DFT results

According to r2SCAN, the (110) surface of Zr3Si (P42/n) (7.7 Å film) has an average nearest-neighbor distance of 2.765 angstrom, a film thickness (nucleus to nucleus) of 5.768 angstrom and a minimum nearest-neighbour distance of 2.733 angstrom.
According to PBEsol, the (100) surface of AuCuBi (P4/nmm) (4.2 Å film) has an average nearest-neighbor distance of 2.658 angstrom, a film thickness (nucleus to nucleus) of 2.303 angstrom and a minimum nearest-neighbour distance of 2.623 angstrom.
At the PBEsol level, the (001) surface of CoNiGeSi (P21) (9.1 Å film) shows an average nearest-neighbor distance of 2.310 angstrom, a film thickness (nucleus to nucleus) of 7.928 angstrom and a minimum nearest-neighbour distance of 2.232 angstrom.
According to PBE+D3(BJ), a 2D slab of berndtite (SnS2) (#164) (4-layer) has an average nearest-neighbor distance of 2.584 angstrom, a geometric thickness (center to center of the outermost atoms) of 20.42 angstrom and a mean interlayer distance of 5.819 angstrom.
According to LDA, the (001) surface of Ruddlesden-Popper Ba2SnO4 (I4/mmm) (6.6 Å film) has an average nearest-neighbor distance of 2.257 angstrom, a film thickness (nucleus to nucleus) of 4.054 angstrom and a minimum nearest-neighbour distance of 2.027 angstrom.
According to PBE, the (10-10) NiAs-type PdSb surface (thickness t = 7.2 Å) has an average nearest-neighbor distance of 2.705 angstrom, a film thickness (nucleus to nucleus) of 5.635 angstrom and a minimum nearest-neighbour distance of 2.693 angstrom.
According to PBEsol, the (001) anti-rutile Ti2N surface (thickness t = 6.0 Å) has an average nearest-neighbor distance of 1.966 angstrom, a film thickness (nucleus to nucleus) of 4.466 angstrom and a minimum nearest-neighbour distance of 1.882 angstrom.
At the PBE+D3(BJ) level, a 2D slab of MoSeTe (#160) (3-layer) shows an average nearest-neighbor distance of 2.595 angstrom, a geometric thickness (center to center of the outermost atoms) of 16.70 angstrom and a mean interlayer distance of 6.607 angstrom.
At the PBE level, the (100) Sr4As2O surface (#139) (thickness t = 9.7 Å) shows an average nearest-neighbor distance of 2.747 angstrom, a film thickness (nucleus to nucleus) of 7.857 angstrom and a minimum nearest-neighbour distance of 2.436 angstrom.
According to PBE+D3(BJ), a sheet of Sb2AsClBr2 (Pmn21) (1 layer) (remark: doubtful: the cell's symmetry or starting geometry may have kept it from a lower structure) has an average nearest-neighbor distance of 2.778 angstrom, a geometric thickness (center to center of the outermost atoms) of 7.693 angstrom, an a of 4.140 angstrom and a b-axis length of 8.805 angstrom.
According to PBE, the (100) surface of CoPd (C2/m) (13.1 Å film) has an average nearest-neighbor distance of 2.515 angstrom, a film thickness (nucleus to nucleus) of 11.01 angstrom and a minimum nearest-neighbour distance of 2.409 angstrom.
At the PBEsol level, the (10-11) Mo2N surface (#166) (thickness t = 9.8 Å) shows an average nearest-neighbor distance of 2.087 angstrom, a film thickness (nucleus to nucleus) of 8.073 angstrom and a minimum nearest-neighbour distance of 2.035 angstrom.